Crystal & Case & Functional & Remark & Mean bond length ⟨d⟩ between OH and its 2 cation neighbours on the face with positive bound charge [Å] & Mean Bader charge of μ_2-OH on the face at the positive end of the polarization [e] & Mean bond length ⟨d⟩ between OH and its 3 cation neighbours on the face with positive bound charge [Å] & Mean Bader charge of μ_3-OH on the face at the positive end of the polarization [e] & Mean bond distance to the cation for 1-coordinate H$_{2}$O on the positively polarised face [Å] & ⟨q$_{Bader}$⟩ for H$_{2}$O coordinated by 1 cation on the positive polar face [e] \\
\hline
a free-standing (111) film of 3 cation layers cut from polar orthorhombic (Pca21) ZrO2 & polar axis c, with 4 H2O taken up on each face per 46 Å² cell & r2SCAN+rVV10 & not checked against measurements & 2.22 & -0.71 & 2.31 & -0.71 & 2.40 & -0.02 \\